DFT results

rev-vdW-DF2//r2SCAN+rVV10 predicts that the reaction H(g) + H* → H2(g) (abstraction by a radical) at a surface Si atom on Si(001)-(2×1):H at an in-plane strain of +1.5% (slab model with a 2.44 nm² lateral cell) (remark: not checked against measurements) has a reaction energy from separated reactants to separated products of -1.29 eV, an E(adsorbed products) − E(separated reactants), before desorption of -1.33 eV and an energy of desorption of the gaseous product of 0.05 eV.

HSE06 (partly with r2SCAN force constants) + T-matrix and Boltzmann transport predicts that Pd_C in carbon (C) (Fd-3m) (1E20 defects/cc, defect charge +2, free-carrier scattering off) (remark: the same calculation in r2SCAN missed its lab check on dopants that give free carriers; from a small supercell, whose images affect the defect strongly) has a lattice thermal conductivity at 300 K with defect scattering from the mass difference only of 582 W/mK and a lattice thermal conductivity at 300 K with defect scattering from force-constant changes only of 964 W/mK.

r2SCAN + transition-state theory with r2SCAN vibrations predicts that iridium (Ir) (Fm-3m) (remark: this method missed its lab check on diffusion in compounds, but not in pure metals) has an Arrhenius activation energy of the Ir net-transport diffusion coefficient (not the tracer one) at 300 °C of 4.31 eV, a log₁₀(D / cm² s⁻¹) for net Ir transport at 100 °C (non-tracer) of -57.3, a log₁₀(D / cm² s⁻¹) for net Ir transport at 300 °C (non-tracer) of -36.9, a log₁₀(D / cm² s⁻¹) for net Ir transport at 400 °C (non-tracer) of -31.3, a D0 of Ir for net transport (not tracer diffusion) of 10 cm²/s and a Va of D_Ir (net-transport diffusivity, not tracer) of 0.88 atomic volumes.

HISS gives H-decorated O vacancy near the interface of amorphous Al2O3 on amorphous InGa3Zn2O8 (within non-crystalline Al2O3, 5.2 Å from interface no. 1) (remark: one site in one model; the passivant doesn't stay bonded at the defect; the same calculation in HSE06 missed its lab check) a +3/+1 CTL referenced to the VBM of amorphous InGa3Zn2O8 of 3.10 eV.

r2SCAN with half a core hole predicts that an O atom (neighbours Zn at 1.95 Å (which has 3 O), Zn at 1.98 Å (4 O), In at 2.09 Å (5 O), In at 2.13 Å (6 O); 2.78 Å from the defect) at an O vacancy (charge 0; the missing O was bonded to 2 In and 2 Zn; nearest metals Zn at 1.6 Å, In at 2.0 Å, Zn at 2.2 Å, In at 2.6 Å and Zn at 2.7 Å) in amorphous In-Zn-O with In:Zn = 1:3 (remark: such values missed their lab check; a learned potential made the glass; it may ionize in a larger cell) has a shift in the O K-edge absorption threshold with respect to the same atom without the defect of -0.77 eV and an E_centroid(with defect) − E_centroid(without defect) for the same atom's O K-edge absorption of -0.15 eV.

rev-vdW-DF2 predicts that B in place of one Mo atom 1.4 Å below the Mo(100) surface (remark: a whole plane shifted sideways, so it may depend on the slab's size) has a Δz of B from the topmost clean-surface atoms (positive outward) of -2.09 Å, a B off-centering distance of 0.71 Å, a minimum B–Mo interatomic distance of 2.23 Å, a Bader charge on B of -0.77 e and a maximum host-atom displacement Δr_max of 1.11 Å.

DD-RSH-CAM predicts that Cu_i in C-type dysprosium oxide (remark: a lower state may be missing; the carriers may be the host's own; a charge may not be stable; a further charge may be stable; this method missed its lab check) has a minimum stable charge state of -1 e.

r2SCAN predicts that a Ga atom (bonded to 4 O; 3.84 Å from the defect) at interstitial H (charge -1; as H on metal; nearest metals In at 1.8 Å, In at 2.0 Å, Ga at 3.0 Å, Ga at 3.0 Å and In at 3.1 Å) in amorphous InGaZnO4 (a-InGaZnO4) (remark: not checked against measurements; a learned potential made the glass; usually not the lowest form at this charge; includes a lasting rearrangement of the glass; without the cell's charged background, about 0.2 eV higher per unit of positive charge; with the core hole its sign may differ) has an initial-state chemical shift of the Ga 1s binding energy from its mean in the defect-free film of -0.18 eV and a defect-induced initial-state shift in the Ga 1s binding energy of the same atom of -0.20 eV.

r2SCAN+rVV10 predicts that a free-standing (001) film of 8 cation layers cut from tetragonal (P42/nmc) Hf0.5Zr0.5O2 (indexed on a 3.6 × 3.6 × 5.2 Å cell, Hf and Zr in alternate planes, bare) (remark: not checked against measurements; the k-mesh can miss a band edge) has an average bulk-based EA of the two surfaces of 3.45 eV.

DD-RSH-CAM gives La_Hf in hafnon (hafnium silicate) (remark: may be too shallow; less sure for a partly filled d or f shell; a charge may not be stable; this method missed its lab check) a (+/0) thermodynamic transition level above the valence band edge of 1.31 eV, a (+/0) thermodynamic transition level below the conduction band edge of 7.55 eV, a (0/−) thermodynamic transition level above the valence band edge of 1.41 eV and a (0/−) thermodynamic transition level below the conduction band edge of 7.46 eV.

scalar-relativistic r2SCAN predicts that an isolated Zn⁰–Ru⁰ atom pair (energies in the center-of-mass system, classical scattering by the repulsive branch of the lowest state identified) (remark: not checked against measurements) has a σm at 100 eV of 4.10 Å², a σm at 300 eV of 2.57 Å², a σm at 1000 eV of 1.42 Å² and a σm at 3000 eV of 0.778 Å².

rev-vdW-DF2 predicts that α-tantalum hemicarbide has a nearest-neighbor C-C distance of 3.111 Å, a minimum C-Ta distance of 2.191 Å and a nearest-neighbor Ta-Ta distance of 3.026 Å.

PBEsol (partly with r2SCAN force constants) + T-matrix and Boltzmann transport predicts that B_N in aluminum nitride (AlN) (1×10²⁰ cm⁻³ defects in the +4 charge state, B displaced on relaxation into an interstitial–vacancy-like pair, without phonon–carrier scattering) (remark: the same calculation in r2SCAN missed its lab check on dopants that give free carriers; the defect's scattering is probably a little low) has an average phonon-defect scattering rate at 2 THz of 2.2 ns⁻¹, an average phonon-defect scattering rate at 3 THz of 14 ns⁻¹, an average phonon-defect scattering rate at 4 THz of 100 ns⁻¹, an average phonon-defect scattering rate at 6 THz of 290 ns⁻¹, an average phonon-defect scattering rate at 8 THz of 250 ns⁻¹ and an average phonon-defect scattering rate at 12 THz of 220 ns⁻¹.

r2SCAN predicts that S substituting for Ti at the coincidence interface of C54 TiSi2(001) with bcc Ta(110) (1.18 nm²/solute atom, surface cells 6:15, twist θ = 10.7°, ε(Ta) = 1.6% and 0.2%, a < b < c) (remark: this method missed its lab check; an idealized interface, with no sites tried inside the Ta; the conductor would break within itself first) has a Rice-Wang change in cleavage work per impurity atom (negative when embrittling), impurity left on the Ta side of the cleaved interface of -3.52 eV and a ΔW_sep (solute on the Ta fracture surface) of -0.48 J/m².

optB88-vdW//rev-vdW-DF2 gives the reaction SiH(CH3)2* → Si(CH3)2* + H* on Ru(0001) (remark: the same calculation in rev-vdW-DF2 missed its lab check) a forward activation barrier from the adsorbed reactant of 0.06 eV.

optB86b-vdW predicts that an antiparallel bilayer of SnS2 sliding from AbC AcB to AbC BaC stacking (under a vertical pressure of 2 GPa, sites lettered from the bottom, anions in capitals) (remark: not checked against measurements; sensitive to the choice of valence shells) has a shear domain-wall energy per unit length in the FK model of 1.067 eV/nm, a tensile DW energy (FK model) of 1.728 eV/nm and a domain wall width w_tensile (FK model) of 3.94 nm.